Compound	Space group	System	Method	Remark	Result
hydroxyl-covered hexagonal La2O3(0001) bearing 10.0 OH groups per square nanometer	-	N atom (bonded to 2 C, and to La of the surface) of intact adsorbed pyridine, coverage 0.83 per nm²	HSE06 ΔSCF on r²SCAN+rVV10 geometries	its lab check passed, but had no case like this; one of several forms of this termination; the surface is metastable, as it has a lower form; a little less sure, as it converged slowly	core-level N 1s binding energy (from the vacuum level of the adsorbate-free surface, calibrated to one measured line) 403.84 eV
single Nb atom on suspended single-layer 1H-MoTe2 with one V_Te in the top face	-	where it lands from above	r²SCAN+rVV10	-	Bader charge of Nb 0.74 e; Hirshfeld moment of Nb 0.16 μB; net spin moment 1 μB; shortest Nb-Mo distance 2.55 Å
W on Ga's site with added F near the interface of amorphous HfO2 on amorphous InGaZnO4	-	6.1 Å into the amorphous InGaZnO4 from interface 1	HSE06	one site in one model; includes a wider rearrangement of the stack; an unsure charge correction; not checked against measurements	binding energy (positive if bound) relative to a free F atom (Fermi level at the VBM of amorphous InGaZnO4) 0.88 eV; binding energy (positive if bound) relative to a free F atom (Fermi level at mid-gap of amorphous InGaZnO4) 2.19 eV; binding energy (positive if bound) relative to a free F atom (Fermi level at the CBM of amorphous InGaZnO4) 3.50 eV
amorphous ternary oxide containing gallium and zinc in a mole ratio of 1 to 1	-	O atom (bonded to 1 Ga and 2 Zn; to 1 Ga and 3 Zn without the defect; 2.85 Å from the defect) at an O vacancy holding one H (charge -1; as H on metal; the missing O was bonded to 1 Ga and 2 Zn; nearest metals Zn at 1.5 Å, Zn at 2.1 Å, Ga at 2.7 Å, Ga at 2.9 Å and Ga at 3.4 Å)	r2SCAN	such values missed their lab check; a learned potential made the glass; metals trap two of the electrons	quadrupole coupling C_Q of ¹⁷O 4.81 MHz; field-gradient asymmetry η 0.41
Co substituting for Ru at the Σ7 (321)[-111] symmetric tilt grain boundary in CsCl-type RuAl	-	one solute atom per 1.00 nm²	RPBE	not checked against measurements	segregation energy from a substitutional site in bulk RuAl (negative if bound) (most stable site) -0.30 eV
O-covered Mo(110) (2×1, 0.5 ML, threefold hollows)	-	band of the bend of SH bonded to three Mo (the higher in wavenumber of 2 such; one mode per cell) at the reacting site after the step H2S → SH* + H* (H2S dissociates at a bond to H), 1.1 nm² cell	PBEsol	such values missed their lab check in r2SCAN+rVV10; the product may have lower forms	harmonic wavenumber 531 cm-1
β-Si3N4(0001) with 6.0 nm⁻² surface Si–H species and 6.0 nm⁻² NH	-	one impact of a neutral 50 eV Ar atom, incident along the normal, on a line that passes 0.10 Å from H 0.6 Å above the top and 0.53 Å from N 0.2 Å below the top, slab at 0 K	PBEsol on r²SCAN geometries	not checked against measurements; a longer run might end differently; one trajectory, not a mean	lasting energy change (of the relaxed slab and whatever left it, at rest, over the untouched slab and the free projectile) 9.20 eV
amorphous oxide with a metal composition of In:Ga:Zn = 10:1:1	-	O atom (bonded to 4 In; 3.40 Å from the defect) at interstitial H (charge -1; as H on metal; nearest metals In at 1.8 Å, In at 2.8 Å, Zn at 2.9 Å, Ga at 3.2 Å and In at 3.2 Å)	r2SCAN	not checked against measurements; a learned potential made the glass; usually not the lowest form at this charge; includes a lasting rearrangement of the glass; without the cell's charged background, about 0.2 eV higher per unit of positive charge; with the core hole its sign may differ	initial-state O 1s binding-energy shift (relative to its element's mean in the defect-free film) 0.35 eV; initial-state O 1s binding-energy shift (relative to the same atom without the defect) 0.57 eV
SiH3Cl* → SiH3* + Cl* on Ru/Si-terminated RuSi(110) (CsCl-type) with 14.4 Si per nm² already adsorbed	-	0.97 nm² cell	harmonic transition-state theory on RPBE//rev-vdW-DF2	the surface itself rearranges	log10 of the backward rate constant in s⁻¹ (300 °C, per site at unit coverages) -2.5
the reaction SiH3CH3* → SiH2CH3* + H* on Si-terminated CoSi2(111) precovered with 9.9 Cl per nm²	-	1.12 nm² cell	RPBE//rev-vdW-DF2	the surface itself rearranges; the layer has a lower arrangement that the search missed; the layer rearranges into a higher form than its reference, and a lower one may exist; may include a further rebuilding of the surface; the reactant is unbound in this method, so this means little	activation barrier from the adsorbed reactant 3.36 eV
amorphous oxide with a metal composition of In:Ga:Zn = 1:4:1	-	In atom (bonded to 5 O; 3.14 Å from the defect) at interstitial H (charge +1; as a hydroxyl; nearest metals Ga at 2.4 Å, In at 2.8 Å, Ga at 2.8 Å, Ga at 3.0 Å and In at 3.1 Å)	HSE06 on r²SCAN geometries	such values missed their lab check, which had only other elements; a learned potential made the glass	quadrupole coupling C_Q of ¹¹⁵In -155 MHz
reaction MoCp2* → Mo(Cp)* + (Cp)* on Si-terminated hexagonal MoSi2(10-11)	-	-	rev-vdW-DF2	this method missed its lab check; the surface itself rearranges	activation barrier from the adsorbed reactant 1.17 eV
cubic VC (vanadium carbide)	Fm-3m	point defect B_i, most stable site, B next to 4 C and 4 V	r2SCAN	run without spin, though r2SCAN would give the crystal moments	Bader charge of B 1.17 e; Bader volume of B 3.1 Å³
interstitial-type F defect near the boundary of non-crystalline Al2O3 on non-crystalline InGaZn4O7	-	5.3 Å into the amorphous Al2O3 from interface 1, bonded to 2 Al at charge +1, bonded to 1 Al at charge -1, Fermi level at the VBM of amorphous InGaZn4O7, against F2 molecules	HISS	one site in one model; includes a wider rearrangement of the stack; not checked against measurements	formation energy (charge +1) -2.30 eV; formation energy (charge 0) -0.86 eV
antiferrodistortive strontium titanate	-	point defect Au_Ti, charge -1, atom: Au with 6 O at 1.99 to 2.34 Å, part of the defect	r2SCAN	-	Bader charge of Au (ground state) 1.22 e
hydrolytic cleavage of the indium–nitrogen bond of the InN model compound In(OH)2(H2O)-NH2 by H3O⁺ in aqueous acid	-	3 further explicit waters, etchant at 1 mol/L, hydrolysis	r²SCAN-D4/SMD//B3LYP-D4	this method missed its lab check; the change with temperature is unreliable; the metal has fewer neighbors than in many solids, so may react far more easily than its film; the metal may hold too few waters; ωB97M-V's barriers on metals are below measured ones	log10 of the Eyring rate per bond in s⁻¹ (80 °C, 1 mol/L of etchant) 4.3; log10 of the Eyring rate per bond in s⁻¹ (160 °C, 1 mol/L of etchant) 5.9
4H-silicon carbide	P63mc	point defect Ru_Si, 4H polytype, charge +1, spin 1/2, on the hexagonal site of Si, about C1 symmetry, nucleus: Si with 4 C at 1.87 to 1.91 Å, 3.11 Å from the atom with the most spin	PBEsol on HSE06 geometries	sensitive to the k-mesh; rough, as it's sensitive to the k-mesh; the isotropic part lacks core polarization	isotropic ²⁹Si hyperfine coupling a -23.3 MHz; axial ²⁹Si hyperfine coupling b (A∥ = a + 2b) -2.98 MHz
trimethylchlorosilane (TMCS) adsorbed on clean Cu(110)	-	coverage 0.93 per nm², intact	r²SCAN+rVV10	-	shortest bond from adsorbate Cl to surface Cu 2.42 Å; largest change in Si-Cl bond length on adsorption 0.050 Å
reaction AlH(EtCp)* → AlH* + (EtCp)* on Al-terminated NiAl(100)	-	-	harmonic transition-state theory on rev-vdW-DF2	this method missed its lab check on barriers; the barrier may be far too high, as the path may not begin at the reactant's lowest pose; no saddle, as the path falls straight to the products	log10 of the backward rate constant in s⁻¹ (300 °C, per site at unit coverages) 0.8
gas-phase dissociation P(OH)(OiPr)2⁺ → P(OH)(OiPr)⁺ + OiPr	-	-	ωB97M-V//ωB97X-D3(BJ)	not checked against measurements	dissociation energy at 0 K 2.46 eV
the gas-phase abstraction Ir(acac)(cod) + CH3 → Ir(CH3C(O)CHC(CH2)O)(cod) + CH4	-	acac: acetylacetonate, cod: 1,5-cyclooctadiene	PW6B95-D3(BJ)//ωB97X-D3(BJ)	the same calculation in ωB97M-V missed its lab check on transition metals' reaction enthalpies	reaction enthalpy at 298 K -53.3 kJ/mol
monoclinic ZrO2	P21/c	Ge on Zr's site next to a vacancy of O, charge -1, spin 1/2, on the O site with 3 Zr at a mean 2.09 Å, about C1 symmetry, nucleus: Zr with 6 O at 2.04 to 2.28 Å, 2.89 Å from the atom with the most spin	r²SCAN on HSE06 geometries	the isotropic part lacks core polarization; in a test radical the isotropic part was over 25% off the all-electron value	axial ⁹¹Zr hyperfine coupling b (A∥ = a + 2b) -10.3 MHz
α-quartz germanium dioxide	P3121	point defect Y_Ge, charge 0, spin 1/2, about C1 symmetry, nucleus: Y with 6 O at 2.04 to 3.05 Å, part of the defect, 2.48 Å from the atom with the most spin	r²SCAN on HSE06 geometries	a lower, rearranged state exists	net spin on the atom (in its Voronoi cell) -0.009 electrons
gas-phase protonolysis Ti(CH3CH(CH3)O)4 + HCl → Ti(CH3CH(CH3)O)3Cl + CH3CH(CH3)OH	-	-	transition-state theory with Eckart tunneling on r²SCAN-D4//ωB97X-D3(BJ)	the same calculation in ωB97M-V missed its lab check on rates; overstated, as the saddle lies below the reactants	log10 of the rate constant in cm³ molecule⁻¹ s⁻¹ (100 °C, high-pressure limit) -9.5; log10 of the rate constant in cm³ molecule⁻¹ s⁻¹ (200 °C, high-pressure limit) -9.9; log10 of the rate constant in cm³ molecule⁻¹ s⁻¹ (300 °C, high-pressure limit) -10.4; log10 of the rate constant in cm³ molecule⁻¹ s⁻¹ (400 °C, high-pressure limit) -10.9